First-principles data

compound & space group & system & experiment & theory & remark & result \\
\hline
Ca3OsN3 & Cmcm & - & - & DFT (r2SCAN) & - & spin polarisation of the current, negative for the minority spin 0.00 %; lowest plasma frequency of any direction 0.55 eV; highest plasma frequency of any direction 1.15 eV; resistivity times mean free path 109.2 10⁻¹⁶ Ω m²; resistivity times mean free path, along the best axis 61.0 10⁻¹⁶ Ω m²; resistivity times mean free path, along the worst axis 196.0 10⁻¹⁶ Ω m² \\
Cs4NaSn8TeI3Cl16 & P1 & - & - & HSEsol & - & computed least direct gap 2.96 eV; density 3.67 g/cm³ \\
Cs4KNiO4 & P21/c & temperature: 300 & - & Boltzmann equation in PET-OMat, on a structure that the potential relaxed and DFT didn't & - & mean width of the phonons, as a share of their frequency, at 300 K by the Boltzmann equation in a learned potential 8.53 % \\
RhAl3 & P63/mmc & - & - & DFT (r2SCAN) & - & magnetic moment 0.00 μB per atom \\
Co2Al4O9 & P-3c1 & - & - & DFT (r2SCAN) & - & shear modulus 165 GPa; Young's modulus 408 GPa \\
LuAu3Ga2O6 & P63/mcm & - & - & DFT (r2SCAN) & - & formation energy -1.65 eV per atom \\
Aurivillius-phase Bi2W2O9 & Pbcn & - & Bi2W2O9 (aurivillius-like): band gap = 3.0 eV & hybrid DFT (HSE06) & - & computed least direct gap 3.64 eV; computed band gap with spin-orbit coupling 3.51 eV \\
WTeSe & P-3m1 & - & - & r2SCAN+rVV10 & - & magnetic moment 0.00 μB per atom \\
LiMoO2 & P-1 & - & - & hybrid DFT (HSE06) & - & computed band gap 1.81 eV \\
ZrTaTe6 & Pm & spin-orbit: if heavy & - & Eliashberg theory (on r2SCAN's linear response, with PBEsol's spin-orbit correction) & - & coherence length without defects in r2SCAN, with any correction for spin-orbit coupling 2570 nm; product of λ and the phonons' mean square energy in r2SCAN, with any correction for spin-orbit coupling 75 meV² \\
SrZnOTe & P63mc & carriers: holes & - & a thermal average over PBEsol's bands (fitted to HSE06's, with spin-orbit coupling) & - & holes' conductivity mass on HSE06's bands 0.321 mₑ \\
Ge5Te6Cl8 & P-3 & - & - & r2SCAN+rVV10 & - & bulk modulus 14 GPa \\
RuIr3O8 & Immm & - & - & DFT (r2SCAN) & - & ratio of the second-greatest to the greatest of the three principal plasma energies 0.92; share of sunlight that a flat surface absorbs 59 %; transmittance of daylight through a film 10 nm thick 75 %; plasmonic quality −ε1/ε2 at 633 nm 0.29; reflectance at 633 nm 35 %; contrast of the reflectance between polarisations at 633 nm 24 points \\
PbGeTeSe & R3m & - & - & HSE06 with spin-orbit coupling & - & share of the conduction edge's spins on one axis in HSE06 67 %; spin splitting at the conduction edge in HSE06 110 meV; band gap with spin-orbit coupling in HSE06 0.59 eV; share of the valence edge's spins on one axis in HSE06 50 %; spin splitting at the valence edge in HSE06 275 meV; linear coefficient of the valence edge's spin splitting in HSE06 2.44 eV Å \\
L12 PdCu3 & - & - & - & DFT-PBEsol & - & formation energy -0.09 eV per atom \\
HgTe4 & P3121 & - & - & r2SCAN+rVV10 & - & bulk modulus 24 GPa \\
LaNdRhIrO6 & P21 & - & - & DFT (r2SCAN) & - & lattice thermal conductivity along a at 300 K by the Boltzmann equation in r2SCAN 5.58 W/(m K); lattice thermal conductivity along b at 300 K by the Boltzmann equation in r2SCAN 6.38 W/(m K); lattice thermal conductivity along c at 300 K by the Boltzmann equation in r2SCAN 5.49 W/(m K); free path beyond which half of the heat is carried at 300 K by the Boltzmann equation in r2SCAN 45.1 nm; mean lattice thermal conductivity with one isotope of each element at 300 K by the Boltzmann equation in r2SCAN 5.84 W/(m K); share of the heat-carrying phonons' scattering that is by four-phonon collisions at 300 K by the Boltzmann equation in r2SCAN 5.7 % \\
RbTlCdSe3 & Cmcm & - & - & r2SCAN+rVV10 & - & magnetic moment 0.00 μB per atom \\
LuHO (lutetium oxyhydride) & Pnma & - & - & DFT (r2SCAN) & - & shear modulus 74 GPa; Young's modulus 188 GPa \\
Pb2TiVO6 & Pmm2 & - & - & r2SCAN+U & - & bulk modulus 70 GPa \\
Y2CF2 & P63mc & - & - & DFT (r2SCAN) & - & computed band gap 1.18 eV \\
KInBi3P & Pnma & - & - & DFT (r2SCAN) & - & formation energy -0.27 eV per atom \\
(30-2)-oriented ZnIn2Ga2As4Te surface & Cm & - & - & r2SCAN+rVV10 & - & surface energy 0.69 J/m² \\
Sr2Pd & Pnma & - & - & DFT (r2SCAN) & - & bulk modulus 30 GPa \\
Y8Rh7 & Pm-3m & spin-orbit: if heavy & - & DFT (r2SCAN) & - & resistivity at 300 K of a square wire 8 nm wide in r2SCAN, with any correction for spin-orbit coupling 29.1 μΩ cm \\
(01-18)-oriented BiInSe3 surface & R3m & - & - & r2SCAN+rVV10 & - & surface energy 0.41 J/m² \\
SrNdGaGeO6 & P21 & - & - & DFT (r2SCAN) & 4f moments left out & magnetic moment 0.00 μB per atom \\
anatase-type tantalum oxynitride & - & - & TaON (β): band gap = 2.4 eV & hybrid DFT (HSE06) & - & computed band gap 2.63 eV \\
CdInGaSnO6 & R3 & - & - & hybrid DFT (HSE06) & - & computed band gap 2.89 eV \\
Al2GeSe & I-42d & - & - & hybrid DFT (HSE06) & - & magnetic moment 0.00 μB per atom \\
V3Mo3C5 & Cm & - & - & DFT (r2SCAN) & - & computed band gap 0.00 eV \\
BaRu2Ge2 & I4/mmm & - & - & DFT-PBEsol & - & volume 20.3 Å³ per atom \\